First-principles data

Within r2SCAN+U, Na2FeAtO6 in P2_1/c is found to have a sodium electric field gradient (Vzz) of -0.76 ×10²¹ V/m², an electric field gradient asymmetry η at the sodium nucleus of 0.37, a magnitude of CQ(Na) of 1.92 MHz, a highest Na NQR frequency of 0.984 MHz, an iron electric field gradient (Vzz) of -0.73 ×10²¹ V/m² and an electric field gradient asymmetry η at the iron nucleus of 0.82. the magnesium nickel oxide MgNi2O4 in Cm was studied in HSE06, where its maximum absolute site-projected moment within Ni spheres equals 1.70 Bohr magnetons and its maximum absolute site-projected moment within O spheres equals 0.17 Bohr magnetons.